DFT results

Within PBEsol + spin-orbit coupling, BaGe3Pt (No. 107) is found to have an energy of the highest-frequency phonon mode of 29 meV.

InIr2Sc (No. 123) was studied in PBEsol + spin-orbit coupling, where its energy of the highest-frequency phonon mode equals 36 meV.

Within r²SCAN, Ca2Ir3V (No. 194) is found to have an energy of the highest-frequency phonon mode of 35 meV.

Within PBEsol + spin-orbit coupling, L12 ZrPt3 (Pm-3m) is found to have an energy of the highest-frequency phonon mode of 28 meV.

In3O2Y6 (No. 139) was studied in r²SCAN, where its energy of the highest-frequency phonon mode equals 47 meV.

ordered Ta2W0.5Mo0.5 (No. 123) was studied in r²SCAN, where its energy of the highest-frequency phonon mode equals 30 meV.

Within PBEsol on HSE06 bands, mobile electrons in BaCF2O3Zn (No. 176) is found to have an energy of the highest-frequency phonon mode of 192 meV.

Within r²SCAN, GeNi2Zn3 (No. 227) is found to have an energy of the highest-frequency phonon mode of 38 meV.

Within r²SCAN, fluorite-type lutetium dihydride is found to have an energy of the highest-frequency phonon mode of 150 meV.

Ni2SbTe2 (P63/mmc) was studied in PBEsol + spin-orbit coupling, where its energy of the highest-frequency phonon mode equals 28 meV.

Within r²SCAN, Rh4Zr3 (No. 148) is found to have an energy of the highest-frequency phonon mode of 28 meV.

SrRu2Ge2 (I4/mmm) was studied in r²SCAN, where its energy of the highest-frequency phonon mode equals 35 meV.

P-type carriers in CuAu-ordered GaAs0.5P0.5 was studied in PBEsol on HSE06 bands + spin-orbit coupling, where its energy of the highest-frequency phonon mode equals 45 meV.

Within r²SCAN, ZrCu4Zn (F-43m) is found to have an energy of the highest-frequency phonon mode of 43 meV.

Within PBEsol + spin-orbit coupling, C3HfTa2 (No. 71) is found to have an energy of the highest-frequency phonon mode of 87 meV.

Within PBEsol + spin-orbit coupling, Sr2Ca6Ir (Fm-3m) is found to have an energy of the highest-frequency phonon mode of 27 meV.